compound  symmetry  system  method  remark  ΔE_F* (r2SCAN) [eV]
Fe2MoAl  Fm-3m, cubic  (110) surface  r2SCAN  -  -1.081
alpha-titanium  -  (10-11) surface  r2SCAN  -  -3.182
Zr6FeTe2  P-62m  (10-10) surface  r2SCAN  -  -2.90
HfTi4N4  I4/m, tetragonal  -  r2SCAN  −2.24 eV on another face  -2.472
Sc4CoNi2  R-3m, rhombohedral  (0001) surface  r2SCAN  -  -2.345
Hf2Zr8MnSb5  I422, tetragonal  (100) surface  r2SCAN  -  -3.128
Zr3Ti2Si3  P63/mcm, hexagonal  (10-10) surface  r2SCAN  -  -3.192
Ti4GeSi7  P-1, triclinic  (010) surface  r2SCAN  -  -1.499
tetragonal BaNi2As2  I4/mmm, tetragonal  (001) surface, slab: large  r2SCAN  -  -2.229
Sc2Ni12P7  P-6, hexagonal  (10-10) surface, slab: large  r2SCAN  -  -1.969
Cu2MnTe3  P21/m  (10-1) surface  r2SCAN  -  1.096
TiCuGe  Pnma, orthorhombic  (210) surface  r2SCAN  -  -1.765
Hf2TiSi2  P4/mbm, tetragonal  (211) surface  r2SCAN  -  -2.884
Cu3Ge  Pm-3m  (111) surface, slab: large  r2SCAN  -  -0.313
W3GaAl3Ge2  C2, monoclinic  -  r2SCAN  -  -1.589
Zr3ZnN  Cmcm  (130) surface  r2SCAN  -  -2.893
MnCo3Ga4  P4/mmm, tetragonal  (104) surface, slab: large  r2SCAN  -  -0.967
Dy3Cu7Si4  C2/m  (20-1) surface  r2SCAN  -  -3.116
SrCu4Sn2  I4/mcm, tetragonal  (100) surface  r2SCAN  -  -1.467
SrIrAl4Si2  P4/mmm, tetragonal  (001) surface  r2SCAN  -  -1.356
FeCoB  Fmmm, orthorhombic  (131) surface  r2SCAN  -  -0.689
Ta4N5  I4/m  (100) surface, slab: large  r2SCAN  -  -2.958
LaFe2Si2  I4/mmm, tetragonal  (001) surface  r2SCAN  -  -2.258
Zr5O2  C2/c, monoclinic  (100) surface  r2SCAN  -  -3.043